Formula; Symmetry; System; Theory; Remark; Result
monoclinic Ni3 Pd1 Si4; Pm; +2% uniaxial strain along [001]; DFT-PBEsol; doubtful: the k-mesh, or the interpolation on it, may be too coarse; N(E) within ~0.2 eV of EF 0.308 states/eV per atom
tetragonal Co1 Ru1 Si2 Zr1; I-4m2; -; PET-OMat-S (machine-learned potential); -; "GH 87.93 GPa; Hill Young's modulus EH 226.3 GPa; elastic tensor component C11 280.1 GPa; elastic tensor component C12 131.0 GPa; elastic tensor component C13 118.3 GPa; elastic tensor component C33 296.8 GPa"
Al4TeSe2S; -; sheet, +4% uniaxial strain in its plane, at right angles to a shortest lattice vector, other dimensions held; PBEsol+D3; -; calculated energy band gap 1.38 eV
orthorhombic As2 Bi2 Nb3 Ta1; Pmm2; +4.5% uniaxial strain along [001]; WC; -; "E(ε) − E(0) 14.23 meV atom⁻¹; tension-positive uniaxial stress 4.827 GPa"